First-principles data

* Y2IrPd3Ge4 (P4mm): r2SCAN volume-specific absorption cross-section σ_abs/V of a small sphere in H₂O (400–700 nm) 24 μm²/μm³, volume-specific absorption cross-section σ_abs/V of a small sphere in H₂O (700–1350 nm) 6.1 μm²/μm³
* Mg2Ag3Ga (P2/m): r2SCAN volume-specific absorption cross-section σ_abs/V of a small sphere in H₂O (400–700 nm) 12 μm²/μm³, volume-specific absorption cross-section σ_abs/V of a small sphere in H₂O (700–1350 nm) 3.7 μm²/μm³
* AgAu4Sb (Cmmm): r2SCAN volume-specific absorption cross-section σ_abs/V of a small sphere in H₂O (400–700 nm) 16 μm²/μm³, volume-specific absorption cross-section σ_abs/V of a small sphere in H₂O (700–1350 nm) 3.9 μm²/μm³
* DyPdGa2 (Cmcm): r2SCAN volume-specific absorption cross-section σ_abs/V of a small sphere in H₂O (400–700 nm) 17 μm²/μm³, volume-specific absorption cross-section σ_abs/V of a small sphere in H₂O (700–1350 nm) 5.7 μm²/μm³
* CaLaMgAl (F-43m): r2SCAN volume-specific absorption cross-section σ_abs/V of a small sphere in H₂O (400–700 nm) 20 μm²/μm³, volume-specific absorption cross-section σ_abs/V of a small sphere in H₂O (700–1350 nm) 5.7 μm²/μm³
* YZnGa (P-6m2): r2SCAN volume-specific absorption cross-section σ_abs/V of a small sphere in H₂O (400–700 nm) 19 μm²/μm³, volume-specific absorption cross-section σ_abs/V of a small sphere in H₂O (700–1350 nm) 6.4 μm²/μm³
* Sr2LaSb2 (P-3m1): r²SCAN+rVV10 volume-specific absorption cross-section σ_abs/V of a small sphere in H₂O (400–700 nm) 12 μm²/μm³, volume-specific absorption cross-section σ_abs/V of a small sphere in H₂O (700–1350 nm) 3.8 μm²/μm³
* TaCuGa (I4/mmm): r2SCAN volume-specific absorption cross-section σ_abs/V of a small sphere in H₂O (400–700 nm) 12 μm²/μm³, volume-specific absorption cross-section σ_abs/V of a small sphere in H₂O (700–1350 nm) 6.7 μm²/μm³
* YScZnAl (F-43m): r2SCAN volume-specific absorption cross-section σ_abs/V of a small sphere in H₂O (400–700 nm) 14 μm²/μm³, volume-specific absorption cross-section σ_abs/V of a small sphere in H₂O (700–1350 nm) 3.2 μm²/μm³
* TiRuPtGa (I-4m2): r2SCAN volume-specific absorption cross-section σ_abs/V of a small sphere in H₂O (400–700 nm) 7.7 μm²/μm³, volume-specific absorption cross-section σ_abs/V of a small sphere in H₂O (700–1350 nm) 4.1 μm²/μm³
* Y5InTe4 (I4/m): r²SCAN+rVV10 volume-specific absorption cross-section σ_abs/V of a small sphere in H₂O (400–700 nm) 21 μm²/μm³, volume-specific absorption cross-section σ_abs/V of a small sphere in H₂O (700–1350 nm) 10 μm²/μm³
* Sr2IrAu3Sn4 (P-4m2): r2SCAN volume-specific absorption cross-section σ_abs/V of a small sphere in H₂O (400–700 nm) 24 μm²/μm³, volume-specific absorption cross-section σ_abs/V of a small sphere in H₂O (700–1350 nm) 5.5 μm²/μm³
* Sr2IrCu (R3m): r²SCAN+rVV10 volume-specific absorption cross-section σ_abs/V of a small sphere in H₂O (400–700 nm) 23 μm²/μm³, volume-specific absorption cross-section σ_abs/V of a small sphere in H₂O (700–1350 nm) 9.5 μm²/μm³
* Sb3Te2Se2 (C2/m): r²SCAN+rVV10 volume-specific absorption cross-section σ_abs/V of a small sphere in H₂O (400–700 nm) 10 μm²/μm³, volume-specific absorption cross-section σ_abs/V of a small sphere in H₂O (700–1350 nm) 3.7 μm²/μm³
* Ca2Ag3ZnSn4 (P-4m2): r2SCAN volume-specific absorption cross-section σ_abs/V of a small sphere in H₂O (400–700 nm) 15 μm²/μm³, volume-specific absorption cross-section σ_abs/V of a small sphere in H₂O (700–1350 nm) 5.4 μm²/μm³
* Y3ScTe4 (Cmmm): r²SCAN+rVV10 volume-specific absorption cross-section σ_abs/V of a small sphere in H₂O (400–700 nm) 27 μm²/μm³, volume-specific absorption cross-section σ_abs/V of a small sphere in H₂O (700–1350 nm) 16 μm²/μm³
* Nb3W4Cr (P4/mmm): r2SCAN volume-specific absorption cross-section σ_abs/V of a small sphere in H₂O (400–700 nm) 11 μm²/μm³, volume-specific absorption cross-section σ_abs/V of a small sphere in H₂O (700–1350 nm) 3.9 μm²/μm³
* Ca4Rh7Sn6 (Im-3m): r2SCAN volume-specific absorption cross-section σ_abs/V of a small sphere in H₂O (400–700 nm) 19 μm²/μm³, volume-specific absorption cross-section σ_abs/V of a small sphere in H₂O (700–1350 nm) 5.5 μm²/μm³
* MgCoRu2C (P4/mmm): r2SCAN volume-specific absorption cross-section σ_abs/V of a small sphere in H₂O (400–700 nm) 15 μm²/μm³, volume-specific absorption cross-section σ_abs/V of a small sphere in H₂O (700–1350 nm) 5.2 μm²/μm³
* SrPdAuAl2 (P4/nmm): r2SCAN volume-specific absorption cross-section σ_abs/V of a small sphere in H₂O (400–700 nm) 26 μm²/μm³, volume-specific absorption cross-section σ_abs/V of a small sphere in H₂O (700–1350 nm) 5.1 μm²/μm³
* LaAsSe (P2_1/m): r²SCAN+rVV10 volume-specific absorption cross-section σ_abs/V of a small sphere in H₂O (400–700 nm) 8.4 μm²/μm³, volume-specific absorption cross-section σ_abs/V of a small sphere in H₂O (700–1350 nm) 3.0 μm²/μm³
* PdGaAl4 (I41/amd): r2SCAN volume-specific absorption cross-section σ_abs/V of a small sphere in H₂O (400–700 nm) 7.4 μm²/μm³, volume-specific absorption cross-section σ_abs/V of a small sphere in H₂O (700–1350 nm) 7.6 μm²/μm³
* Pd4AgP (C2/c): r2SCAN volume-specific absorption cross-section σ_abs/V of a small sphere in H₂O (400–700 nm) 20 μm²/μm³, volume-specific absorption cross-section σ_abs/V of a small sphere in H₂O (700–1350 nm) 6.5 μm²/μm³
* CaPdZnAl (R3m): r2SCAN volume-specific absorption cross-section σ_abs/V of a small sphere in H₂O (400–700 nm) 42 μm²/μm³, volume-specific absorption cross-section σ_abs/V of a small sphere in H₂O (700–1350 nm) 4.6 μm²/μm³
* La8AgSn2 (C2/m): r2SCAN volume-specific absorption cross-section σ_abs/V of a small sphere in H₂O (400–700 nm) 19 μm²/μm³, volume-specific absorption cross-section σ_abs/V of a small sphere in H₂O (700–1350 nm) 4.9 μm²/μm³
* YbZnSn (P6_3mc): r2SCAN volume-specific absorption cross-section σ_abs/V of a small sphere in H₂O (400–700 nm) 9.3 μm²/μm³, volume-specific absorption cross-section σ_abs/V of a small sphere in H₂O (700–1350 nm) 4.6 μm²/μm³
* SrCaLa2 (R3m): r2SCAN volume-specific absorption cross-section σ_abs/V of a small sphere in H₂O (400–700 nm) 28 μm²/μm³, volume-specific absorption cross-section σ_abs/V of a small sphere in H₂O (700–1350 nm) 5.9 μm²/μm³
* MgMnGa2 (P4/mmm): r2SCAN volume-specific absorption cross-section σ_abs/V of a small sphere in H₂O (400–700 nm) 11 μm²/μm³, volume-specific absorption cross-section σ_abs/V of a small sphere in H₂O (700–1350 nm) 3.3 μm²/μm³
* BaGa3Ge (I4mm): r2SCAN volume-specific absorption cross-section σ_abs/V of a small sphere in H₂O (400–700 nm) 11 μm²/μm³, volume-specific absorption cross-section σ_abs/V of a small sphere in H₂O (700–1350 nm) 4.2 μm²/μm³
* Sc4PNS2 (P2/m): r2SCAN volume-specific absorption cross-section σ_abs/V of a small sphere in H₂O (400–700 nm) 14 μm²/μm³, volume-specific absorption cross-section σ_abs/V of a small sphere in H₂O (700–1350 nm) 18 μm²/μm³
* Sr2Ca6Pt (Fm-3m): r2SCAN volume-specific absorption cross-section σ_abs/V of a small sphere in H₂O (400–700 nm) 66 μm²/μm³, volume-specific absorption cross-section σ_abs/V of a small sphere in H₂O (700–1350 nm) 7.1 μm²/μm³
* Sc6Ge2PTe3 (C2/m): r2SCAN volume-specific absorption cross-section σ_abs/V of a small sphere in H₂O (400–700 nm) 14 μm²/μm³, volume-specific absorption cross-section σ_abs/V of a small sphere in H₂O (700–1350 nm) 4.2 μm²/μm³